Computed values

Q: What does rev-vdW-DF2//r2SCAN+rVV10 give for the etch step (*Ge)2SiCl2 + Cl2(g) → (*Ge)SiCl3 + *GeCl (Cl2 breaking the Si-Ge back bond; once the site has reacted with 1 Cl2; Ge in place of three of the site's Si neighbours) on Si(100)-(2×1), with one Cl on each dimer atom (1.18 nm² cell) (remark: r2SCAN+rVV10 missed its lab check on barriers; a lower path may exist; includes the strain of a crowded layer)?
A: The reaction barrier with respect to the adsorbed reactant is 0.57 eV, the energy of the transition state relative to the isolated reactants is 0.37 eV, the reverse barrier is 2.67 eV and the overall energy barrier (largest energy rise from any state to any later state) is 0.57 eV.

Q: What does HSE06-D3(BJ)//r2SCAN+rVV10 give for the reaction O-H* + SiMe3Cl → O-SiMe2Cl* + CH4 (first ligand exchange) on amorphous SiO2 with 4.1 OH per nm² (1.45 nm² cell) (remark: r2SCAN+rVV10 missed its lab check on barriers; one patch of a glass that a learned potential made)?
A: The activation energy with respect to the adsorbed reactant is 2.13 eV, the apparent activation energy (TS relative to the separated reactants) is 1.14 eV, the reverse barrier from the adsorbed products is 3.12 eV and the overall energy barrier including desorption (largest rise from any state to a later one) is 2.13 eV.

Q: What does r2SCAN on r2SCAN+rVV10 geometries give for the reaction B-C + H2 → B-H + H-C of one molecule with one B-C bond in amorphous SiBCN containing 8 atomic percent hydrogen (modeled as Si₂₈B₂₄N₅₄C₈H₁₀) (at the bond giving the lowest saddle point located) (remark: barely checked against measurements; the glass is a bond-switching model; this glass's gap and easiest reactions may be those of defects; probably about 0.2 eV too low, to judge by coupled cluster on molecules)?
A: The reaction barrier measured from the molecule's most stable state beside the bond is 0.60 eV.

Q: What does r2SCAN+rVV10 give for the etch step *AlF2 + *O + HF(g) + H2O(g) → *AlF2-F + *O-H + H2O(g) (HF splitting its H-F bond over AlF2 and O, with H2O as the proton's relay) on a-Al₂O₃ with F at an areal density of 7.2 × 10¹⁴ cm⁻² (starting bonds around the site's Al atom, in Å: r(Al–F) = 1.65 and 1.72, r(Al–O) = 1.79 and 1.82, lateral cell area 1.11 nm²) (remark: not checked against measurements; a higher saddle may lie on the way; one patch of a glass that a learned potential made; one site of one small amorphous model; other bonds change too; the barrier may be largely the molecule's release from another site; the saddle covers only a later part of the step; the surface is metastable, as it has a lower form)?
A: The reaction barrier measured from the adsorbed initial state is 0.57 eV and the E(TS) − E(separated reactants) is -1.71 eV.

Task: estimate the rev-vdW-DF2//r2SCAN+rVV10 result for the reaction OMe* → O* + CH3* (ligand's decomposition on a metal; following MeOH → OMe* + H) on bare Ru(0001) (1.01 nm² cell).
Answer: ΔE‡ 1.27 eV and reverse barrier 2.12 eV

Task: estimate the HSE06-D3(BJ)//r2SCAN+rVV10 with a ωB97M-V cluster correction result for the reaction Si-H* + WF6 → Si-WF5* + HF (ligand exchange on a hydrogen-ended surface) on Si₀.₅Ge₀.₅(100)-(2×1) slab whose dimer atoms each carry one H (A = 1.22 nm² per surface cell) (remark: not checked against measurements; a higher saddle may lie on the way; one random arrangement of the alloy).
Answer: activation energy with respect to the adsorbed reactant 2.00 eV, apparent activation energy (TS relative to the separated reactants) 1.61 eV, reverse barrier from the adsorbed products 0.97 eV and overall energy barrier including desorption (largest rise from any state to a later one) 2.00 eV

Task: estimate the ωB97M-V//r2SCAN+rVV10 result for the ligand transfer F* + AlCl(CH3)2 → CH3* + AlFCl(CH3), which hands CH3 to a top Zr atom (originally bonded to 5 F and 3 O) on F-terminated m-ZrO₂(1̄11) (18.0 F nm⁻²) (surface area of 1.33 nm² per cell) (remark: r2SCAN+rVV10 missed its lab check on barriers; a higher saddle may lie on the way; a lower path may exist; the barrier may be largely the molecule's release from another site; the starting site has a lower form; the surface is metastable, as it has a lower form).
Answer: reaction barrier with respect to the adsorbed reactant 1.30 eV, energy of the transition state relative to the isolated reactants -0.19 eV, reverse barrier from the adsorbed products 0.99 eV and overall barrier including desorption (largest rise from any state to a later one) 1.85 eV

Q: What does r2SCAN+rVV10 give for the reaction N-H* + MoOF4 → N-MoOF3* + HF on (0001) surface of β-Si₃N₄ with 6.0 OH and 6.0 NH groups per square nanometre (A = 1.50 nm² per cell) (remark: this method missed its lab check on barriers; a lower path may exist; includes a surface proton's move; the slab has a lower form)?
A: The energy barrier with respect to the adsorbed state is 2.22 eV.

Q: What does rev-vdW-DF2//r2SCAN+rVV10 give for the etch step NF3(g) → F (on 3 Pd) + NF2 (on 1 Pd) (NF3 breaking its N-F bond) on bare Pd(111) surface (surface area of 1.05 nm² per cell) (remark: not checked against measurements; its electronic state is in doubt)?
A: The reaction barrier with respect to the adsorbed reactant is 0.12 eV, the energy of the transition state relative to the isolated reactants is -0.11 eV, the reverse barrier is 1.35 eV and the overall energy barrier (largest energy rise from any state to any later state) is 0.12 eV.

Task: estimate the RPBE//r2SCAN+rVV10 result for the reaction Sn (second layer) + Ge (top layer) → Sn (top layer) + Ge (second layer) (direct exchange between the top two layers; the two bonded atoms swap places directly, with no adatom or vacancy to help) on Ge(001)-(2×1):H (A = 2.56 nm² per surface cell) (remark: not checked against measurements).
Answer: ΔE‡ 2.00 eV, reverse barrier 2.02 eV and overall activation energy, largest rise from any state to a later one 2.15 eV

Q: What does optB88-vdW//r2SCAN+rVV10 give for the reaction MoCl5 → MoCl4* + Cl* at a full inhibitor layer of methanesulfonic acid (bound by MeSO3H → CH3SO3* + ½ H2; 6.1 per nm²) on bare W(110) surface (A = 1.48 nm² per cell) (remark: not checked against measurements; from a constrained structure, not a true saddle; the adsorbed precursor is ionized, so this holds only at about one per cell)?
A: The energy barrier with respect to the adsorbed state is 4.64 eV.

Q: What does HSE06-D3(BJ)//r2SCAN+rVV10 give for the reaction Si2H6(g) → Si2H5* + H* (dissociative adsorption; Si2H5 goes to the P atom and H to the Si atom) at the two atoms of one dimer (bare Si and bare P) on adsorbate-free Si(001)-(2×1) (A = 2.36 nm² per surface cell) (remark: r2SCAN+rVV10 missed its lab check on barriers; its electronic state is in doubt)?
A: The activation energy with respect to the adsorbed reactant is 0.60 eV, the apparent activation energy (TS relative to the separated reactants) is -0.14 eV, the reverse barrier is 1.67 eV and the overall activation energy, largest rise from any state to a later one is 0.60 eV.

Q: What does rev-vdW-DF2//r2SCAN+rVV10 give for the reaction SiH2Cl2(g) → SiHCl2* + H* (dissociative adsorption) at the two atoms of one dimer (bare Si and bare Si) on clean Si0.25Ge0.75(001)-2×1, strained to the lattice of Si (−3.0%) (2.36 nm² cell) (remark: r2SCAN+rVV10 missed its lab check on barriers; one random arrangement of the alloy)?
A: The activation energy with respect to the adsorbed reactant is 0.25 eV, the apparent activation energy (TS relative to the separated reactants) is -0.08 eV, the reverse barrier is 1.97 eV and the overall activation energy, largest rise from any state to a later one is 0.25 eV.

Q: What does RPBE//r2SCAN+rVV10 give for the reaction NH3(g) → NH2* + H* (dissociative adsorption) at the two atoms of one dimer (bare Ge and bare Ge) on adsorbate-free Ge(001)-(2×1) (A = 2.56 nm² per surface cell) (remark: r2SCAN+rVV10 missed its lab check on barriers)?
A: The activation energy with respect to the adsorbed reactant is 1.40 eV, the apparent activation energy (TS relative to the separated reactants) is 0.77 eV and the reverse barrier is 1.08 eV.

Q: What does ωB97M-V//r2SCAN+rVV10 give for the reaction O-H* + O-Hf(NEtMe)3* → (O)2Hf(NEtMe)2* + HNEtMe (later ligand exchange; following O-H* + Hf(NEtMe)4 → O-Hf(NEtMe)3* + HNEtMe; the grafted Hf is bonded to two O and one OH of the surface) on m-HfO₂(001) surface hydroxylated with 7.6 bridge-bonded OH per nm² (A = 1.06 nm² per surface cell) (remark: r2SCAN+rVV10 missed its lab check on barriers)?
A: The ΔE‡ is 0.61 eV, the reverse barrier from the adsorbed products is 1.31 eV and the overall energy barrier including desorption (largest rise from any state to a later one) is 1.42 eV.

Task: estimate the optB88-vdW//r2SCAN+rVV10 result for the reaction Mo(PhEt)2 → Mo(PhEt)* + PhEt* (Mo(PhEt)2 = bis(ethylbenzene)molybdenum) on bare TiN(100) (1.16 nm² cell) (remark: r2SCAN+rVV10 missed its lab check on barriers; from a constrained structure, not a true saddle).
Answer: energy barrier with respect to the adsorbed state 1.15 eV

Task: estimate the r2SCAN+rVV10 result for the reaction N2H4 → NHNH2* + H* (dissociative adsorption) on bare Ir(111) surface (A = 1.02 nm² per surface cell) (remark: this method missed its lab check on barriers).
Answer: activation energy with respect to the adsorbed reactant 0.76 eV, apparent activation energy (TS relative to the separated reactants) -1.09 eV and reverse barrier 0.64 eV

Q: What does r2SCAN+rVV10 give for the reaction MoO2Cl2 → MoO2Cl2* (between the inhibitors) at a full inhibitor layer of butanal (bound by butanal → C4H7O* + ½ H2; 5.9 per nm²) on bare Mo(110) surface (A = 1.54 nm² per cell) (remark: not checked against measurements; the adsorbed precursor is ionized, so this holds only at about one per cell; the top may be a constrained point on the way into the layer)?
A: The energy barrier with respect to the adsorbed state is 1.21 eV.

Q: What does rev-vdW-DF2//r2SCAN+rVV10 give for the reaction Cl* + H* → HCl(g) (recombinative desorption) at the two atoms of one dimer (Si-Cl and Si-H) on H-passivated Si(001)-2×1, except at the reaction site, with a single Ga atom in the closest non-bonded top-layer site of the same type (no H bonded to Ga, surface unit cell of 2.36 nm²) (remark: r2SCAN+rVV10 missed its lab check on barriers; the saddle may be that of another motion)?
A: The ΔE‡ is 2.55 eV, the reverse barrier from the adsorbed products is 0.02 eV and the overall energy barrier including desorption (largest rise from any state to a later one) is 2.77 eV.

Q: What does ωB97M-V//r2SCAN+rVV10 give for the reaction PH3(g) → PH2* + H* (dissociative adsorption; PH2 goes to the Ga atom and H to the As atom) at a threefold atom at the trench's edge and the dimer atom that it bears (bare Ga and bare As) on clean GaAs(001)-β2(2×4) (A = 2.55 nm² per surface cell) (remark: r2SCAN+rVV10 missed its lab check on barriers)?
A: The activation energy with respect to the adsorbed reactant is 1.52 eV, the apparent activation energy (TS relative to the separated reactants) is 0.72 eV and the reverse barrier is 1.55 eV.

Task: estimate the rev-vdW-DF2//r2SCAN+rVV10 result for the etch step CF4(g) → CF3 (on 1 O and 1 Sr) + F (on 4 Sr and 1 Ti) (CF4 breaking its C-F bond) on pristine SrO-terminated (001) facet of SrTiO₃ in its tetragonal phase (surface area of 1.21 nm² per cell) (remark: not checked against measurements).
Answer: reaction barrier with respect to the adsorbed reactant 1.44 eV, energy of the transition state relative to the isolated reactants 1.23 eV, reverse barrier 4.41 eV and overall energy barrier (largest energy rise from any state to any later state) 1.44 eV

Q: What does PBE0-D3(BJ) on r2SCAN+rVV10 geometries give for the reaction B-N + NH3 → B-NH2 + H-N of one molecule with one B-N bond in sp²-bonded amorphous BN (one typical bond, r = 1.5 Å, θ(B–N–B) = 114°/115° to it, nearest neighbors of attacked B: 3 N, of leaving N: 3 B) (remark: barely checked against measurements; the glass is a bond-switching model; other bonds change too; probably about 0.2 eV too low, to judge by coupled cluster on molecules; the highest of 2 saddles; includes the molecule's move from another atom, where it may react more easily)?
A: The reaction barrier measured from the molecule's most stable state beside the bond is 1.71 eV.

Q: What does rev-vdW-DF2//r2SCAN+rVV10 give for the etch step *PtF + *F → PtF2(g) (the Pt is an adatom, and takes F from the terrace) on Pt(111) at a terrace loading of 3.7 F/nm² (surface area of 1.07 nm² per cell) (remark: not checked against measurements; a higher saddle may lie on the way; its electronic state is in doubt)?
A: The kinetic barrier is 0.26 eV.

Task: estimate the optB88-vdW//r2SCAN+rVV10 result for the reaction Ru(EtCp)* + H2 → RuH(EtCp)* + H* (with that H on an atom that held the fragment) on amorphous TiO₂ (4.1 OH per nm²) with Ru(EtCp)2 chemisorbed at a surface O-H site as O-Ru(EtCp)* after loss of one ethylcyclopentadiene molecule (A = 1.46 nm² per cell) (remark: not checked against measurements; includes a rearrangement of the surface; one patch of a glass that a learned potential made; the adsorbed molecule has a nearly broken bond).
Answer: energy barrier with respect to the adsorbed state 0.64 eV